Computed values

formula  system  method  remark  quadrupole coupling C_Q of ¹⁷O [MHz]
a-InGaZnO4 at a low density of 5.24 g/cm³  O atom (bonded to 2 In and 1 Ga; 3.66 Å from the defect) at an O vacancy holding two H (charge +2; as one H on metal and a hydroxyl; the missing O was bonded to 2 Ga and 1 Zn; nearest metals Ga at 1.9 Å, Ga at 1.9 Å, Zn at 2.6 Å, In at 3.6 Å and Ga at 3.8 Å)  LAK on r²SCAN geometries  such values missed their lab check; a learned potential made the glass  5.02